Compound  Space group  Method  Optical dielectric constant (real part, 633 nm)  Imaginary permittivity ε″ at 633 nm
ordered Zr0.5Ti0.5Al2  F-43m  r2SCAN  3.0  26